crystal  case  theory  remark  bond length Cl-Hf [Å]  height above the adsorbate-free surface's top heavy atom [Å]
Ge(100)-(2×1), with one OH and one H on each dimer, and every OH on the same side of the row  Cl atom (in Cl3Hf; bonded to Hf; one of 3 alike) of reacted HfCl4 (split into Cl3HHfO (with OH from the slab, on O) and Cl (on Ge)), coverage 0.78 per nm²  r²SCAN+rVV10  other products may be lower  2.36  2.9